DFT results

At the r²SCAN level, diffusion of interstitial vanadium in Ta5N6 in P63/mcm shows a Bader charge of V (in the lowest state) of 1.46 e, a magnetic moment of V (in the lowest state) of 2.04 μB, a relaxation volume (in the lowest state) of 4.9 Å³ and a shortest V-N distance (in the lowest state) of 2.15 Å.